[optB88-vdW] ZnSr2GeN(010) surface (space group P2_1/m, no. 11), 3.8 Å thick film: ionization energy = 2.54 eV
[HSE06] Zr2MoSi6 (space group C222), (001) surface, 20.0 Å film: work function = 3.27 eV